| compound | symmetry | case | theory | remark | shortest Ar-Al interatomic distance [Å] | shortest Ar-Ti interatomic distance [Å] | off-centre distance of argon from the closest ideal aluminum site (vacated) [Å] | Ar jump distance [Å] |
|---|---|---|---|---|---|---|---|---|
| TiAl | P4/mmm | Ar migration by the interstitial mechanism, at the highest saddle for diffusion within the (001) plane, Ar next to 3 Al and 3 Ti, host Al displaced off the lattice sites | r2SCAN | run without spin, though r2SCAN would give the crystal moments | 2.23 | 2.33 | 1.28 | 0.96 |